First-principles data

DFT-HSE06 predicts that a freestanding sheet of zinc chloride has a calculated band gap of 6.28 eV.
DFT-PBEsol gives sulfur (No. 12) a mean distance from the S site to its 6 nearest neighbours of 2.588 Å.
PBE+D3(BJ) predicts that antimony trisulfide (No. 62) (+0.75% [010] uniaxial strain) has an energy relative to the unstrained cell of 0.325 meV/atom and a uniaxial stress, positive in tension of 0.591 GPa.
DFT-HSE06 predicts that SbAlPAs (No. 156) has a calculated band gap of 0.42 eV.
DFT-PBEsol gives Al₃Ta₃N₈ (No. 174) (remark: doubtful) a hole mass (harmonic mean over directions) of 1.367 m_e.
DFT-PBEsol predicts that MgHg₃SeTe₃ (No. 123) has a lattice constant a of 5.935 Å, a lattice constant c of 5.887 Å, a density of 8.710 g/cm³ and a mean distance to the nearest neighbour of 2.944 Å.
Stillinger-Weber (force field) gives CdZn₂S₂Se (No. 119) (+2% [100] uniaxial strain) an energy relative to the unstrained cell of 2.702 meV/atom and a uniaxial stress, positive in tension of 1.944 GPa.
DFT-PBE gives CoNi₃Si₈ (No. 65) (+0.8% [010] uniaxial strain) a calculated band gap of 0.00 eV.
PET-OMAD-S (machine-learned potential) gives Sc₃AlN₄ (No. 6) a volume of 12.4 Å³/atom.
DFT-PBEsol gives Ca3HgO4 (P4/mmm) a formation energy of -2.36 eV/atom.
DFT-r2SCAN predicts that Pb₂ZrHfO₆ (No. 123) has a formation energy of -2.79 eV/atom.
LAK gives Si4C3Ge (Amm2) (+1.6% uniaxial strain along [010]) a calculated band gap of 0.00 eV.
GW (G0W0 from PBE) gives HfZrS2Se2 (Cm) (+2.25% uniaxial strain along [001]) a calculated smallest direct gap of 1.212 eV.
PET-OMat-S (machine-learned potential) predicts that InGaSe₂ (No. 23) has a volume of 26.7 Å³/atom.
DFT-PBEsol predicts that gallium(III) selenide (No. 178) (1.5 GPa) has a change in volume of -4.077 %.
DFT-r2SCAN gives LiCu7O4 (C2/m) a formation energy of -0.66 eV/atom.
DFT-r2SCAN predicts that Ga₂InP₂Sb (No. 156) (remark: doubtful: so small a gap may close between the k-points) has a calculated band gap of 0.06 eV.
DFT-PBEsol gives IrCoNi2Si4 (Pm) (+2.4% biaxial strain in the (001) plane) a lattice constant a of 5.373 Å, a lattice constant b of 3.322 Å, a lattice constant c of 5.677 Å, a density of 7.881 g/cm³, a mean distance to the nearest neighbour of 2.306 Å and a shortest distance from Co to its first shell of neighbours of 2.307 Å.
DFT-r2SCAN gives Zr₂RuPtNi₂Si₄ (No. 21) a volume of 14.6 Å³/atom.
DFT-PBEsol gives MgSn3 (P63/mmc) (on the lattice of ZnSn3) (remark: doubtful: the k-mesh, or the interpolation on it, may be too coarse) a density of states within about 0.2 eV of the Fermi level of 0.524 states/eV per atom.
DFT-PBEsol predicts that NaAgTa₂O₆ (No. 146) (2 GPa) has a calculated band gap of 1.87 eV.
AM05 gives barium manganese arsenide (No. 139) (magnetic ordering: ferromagnetic) (remark: doubtful: it includes the strain energy of another functional's geometry) a formation energy of -0.53 eV/atom.
rVV10 gives MnNBr (No. 187) (4 GPa) (remark: not the ground state) a change in volume of -8.452 %.
As measured, YNbO4 (β-fergusonite, C2/c) has a density of 5.57 g/cm³ (calculated from cell). DFT-PBE predicts that yttrium niobate (No. 4) has a lattice constant a of 5.243 Å, a lattice constant b of 5.221 Å, a lattice constant c of 5.428 Å, a density of 5.552 g/cm³, a mean distance to the nearest neighbour of 2.018 Å and a β of the conventional cell of 98.31 °.